Within SCAN, Si<sub>2</sub>H<sub>7</sub>NS in #9 (+1.5% biaxial strain in the (001) plane) (remark: doubtful) is found to have a hole mass (harmonic mean over directions) of 1.899 m_e.

Within r²SCAN, PtCsF<sub>6</sub> in #166 (-1% uniaxial strain along [1-100]) is found to have a lattice constant a of 7.914 Å, a lattice constant c of 7.908 Å, a density of 5.097 g/cm³, a mean distance to the nearest neighbour of 2.048 Å, a shortest distance from Cs to its first shell of neighbours of 3.024 Å and a longest distance from Cs to its first shell of neighbours of 3.229 Å.

AlNbO4 in P21212 (+1% biaxial strain in the (100) plane) was studied in optPBE-vdW, where its energy relative to the unstrained cell equals 2.023 meV/atom and its mean in-plane stress, positive in tension equals 3.331 GPa.

Within GGA-PBEsol, AlGaInSb<sub>3</sub> in #8 (+1.5% uniaxial strain along [001]) (remark: without LO-TO splitting) is found to have a highest zone-center phonon of 305 cm-1.